Calculated properties

With r2SCAN+rVV10, we obtain for V6Fe7 in R-3m (remark: doubtful) a net spin moment of 0.93 μB per atom.
Calculations on Co7Pt6 in R-3m with DFT (r2SCAN) yield a net spin moment of 1.25 μB per atom.
With hybrid DFT (HSE06), we obtain for NiCoRu(110) in I4mm (10.8 Å thick film) (remark: doubtful) a net spin moment of 1.62 μB per atom.
With rev-vdW-DF2, we obtain for Al3Fe2Mn(101) in P4/mmm (10.8 Å thick film) a net spin moment of 0.55 μB per atom.
With DFT-PBEsol, we obtain for Cr2ScYO8(100) in I-4m2 (6.9 Å thick film) a net spin moment of 0.17 μB per atom.
With DFT-PBEsol, we obtain for MoMn2B4 in Immm a net spin moment of 0.48 μB per atom.
With DFT (r2SCAN), we obtain for Fe3Al4 in I4/mmm a net spin moment of 0.55 μB per atom.
Calculations on Fe5Si in P4/mmm with DFT (r2SCAN) yield a net spin moment of 2.05 μB per atom.